According to DFT (PBEsol), AgTiZr (110) in I4mm (film 8.7 angstroms in thickness) has a work function of 3.9 eV.